Crystal	Space group	Case	Functional	Result
Sr6SnS8	Fm-3m	on the lattice of Ca6SnS8	HSE06	calculated bandgap 1.98 eV
Ru2Pd4NiPtGe4	I-42m, tetragonal	-	vdW-DF3-opt1	near-Fermi-level density of states (DOS, window half-width ≈ 0.4 eV) 0.759 states/eV per atom